Simulation summary

## Fe10MnCo (P-1, no. 2)
HISS results
net magnetization: 2.86 μB/atom

## RbCrVCl6 (P312, no. 149)
r2SCAN meta-GGA results
net magnetization: 0.67 μB/atom

## PrTiGe (P4/nmm, no. 129), biaxial ε∥ = +1.6%, (100) plane
GGA-PBEsol results
remark: doubtful
net magnetization: 0.75 μB/atom

## Pt2VTeSe5 (Cm, no. 8)
GGA-PBEsol results
net magnetization: 0.09 μB/atom

## FeS2I (C2/m), +3% biaxial strain in the (001) plane
GGA-PBEsol results
net magnetization: 0.00 μB/atom

## CoB2O4 (C2/c, no. 15), ↑↑↓↓ spin order
HSE06 hybrid DFT results
net magnetization: 0.00 μB/atom

## Ti3Co4Ag (P3m1, no. 156)
GGA-PBEsol results
net magnetization: 0.63 μB/atom

## YCo2P2 (P4/nmm, no. 129), keeping the YRh2P2 lattice
r2SCAN meta-GGA results
net magnetization: 0.20 μB/atom

## PtCo5Al6 (Cmmm, no. 65), at p = 4 GPa
r2SCAN meta-GGA results
net magnetization: 0.19 μB/atom

## cubic Laves phase UAl2
PBEsol+SOC results
net magnetization: 0.63 μB/atom

## Cs2KVBr6 (Fm-3m), spins alternating (001) planes
DFT-LDA results
net magnetization: 0.00 μB/atom

## V2Mn2FeAl (Cmcm, no. 63), keeping the Nb2Mn2FeAl lattice
r2SCAN meta-GGA results
remark: doubtful
net magnetization: 0.47 μB/atom

## wolframite-type FeNbO4, biaxial ε∥ = +1%, (001) plane
HSE06 hybrid DFT results
net magnetization: 0.83 μB/atom

## BaCa2CuSnSiO8 (P3, no. 143)
GGA-PBEsol results
net magnetization: 0.07 μB/atom

## YCu2O4 (I41/a), +3% biaxial strain in the (001) plane
GGA-PBEsol results
net magnetization: 0.12 μB/atom

## Fe2NiZnN (P4/mmm, no. 123)
AM05 results
net magnetization: 0.78 μB/atom